Computed values

With r2SCAN meta-GGA, we obtain for rhombohedral Co₈HfY₃ (R3m) a ρλ along the worst axis of 20.8 ×10⁻¹⁶ Ω m² and a charge-current spin polarization Pj of 38 %.